DFT results

rhombohedral RbBS2 [R-3c]
functional: r²SCAN+rVV10
shear modulus μ: 5.2 GPa
modulus of elasticity in tension: 14.2 GPa
Poisson ratio: 0.38
crystal density: 2.51 g/cm3
K: 17.6 GPa
universal anisotropy: 2.4

tetragonal USbSe [P4/nmm]
functional: r²SCAN+rVV10
interband contribution to ε2 at 0.5 eV: 23
interband contribution to ε2 at 0.75 eV: 19
interband contribution to ε2 at 1 eV: 34
interband contribution to ε2 at 1.25 eV: 15
interband contribution to ε2 at 1.5 eV: 7.9
interband contribution to ε2 at 2 eV: 5.2

orthorhombic NaSr3Br7 [Cmcm]
functional: r²SCAN+rVV10
⟨V_Bader⟩(Na): 9.8 Å³
⟨V_Bader⟩(Sr): 20.0 Å³
⟨V_Bader⟩(Br): 41.3 Å³

orthorhombic ScTeSe [Cmcm]
functional: r²SCAN+rVV10
⟨V_Bader⟩(Sc): 11.3 Å³
⟨V_Bader⟩(Te): 35.9 Å³
⟨V_Bader⟩(Se): 32.2 Å³

NiCoGeO4 [Imma]
functional: r²SCAN+U
⟨μ_spin(Ni)⟩ including induced moments: 2 μ_B
⟨μ_spin(Co)⟩ including induced moments: 3 μ_B

hexagonal Hf6AgAs2 [P-62m]
functional: r2SCAN
reflectivity at 450 nm: 49 %
reflectivity at 550 nm: 54 %
reflectivity at 633 nm: 55 %
reflectivity at 650 nm: 55 %

Zn2Fe7O12 [I41/amd]
functional: r²SCAN+U
zinc site moment: 0.03 μ_B

tetragonal Ce2PdCuSb4 [P-4m2]
functional: r²SCAN+rVV10
plasma frequency: 3.18 eV
root mean square (RMS) electron velocity on the Fermi surface: 3.64 ×10⁵ m/s
ρλ: 20.1 ×10⁻¹⁶ Ω m²
minimum plasma frequency: 1.85 eV
max. plasma freq.: 3.67 eV
ρ0λ along the best axis: 15.8 ×10⁻¹⁶ Ω m²